short-circuited RuAl(110)/Hf0.5Zr0.5O2(001)/RuAl(110) capacitor with a ferroelectric Pca2_1 film, 10 cation planes thick, ordered alloy, CsCl-type RuAl strained to fit the film, abrupt single-domain model, polarization counted from cubic fluorite, planes counted from the interface that the polarization points away from; r2SCAN+rVV10 (remark: not checked against measurements); out-of-plane polar shift between the cation and anion sublattices at cation layer 8 0.29 Å; out-of-plane polar shift between the cation and anion sublattices at cation layer 9 0.30 Å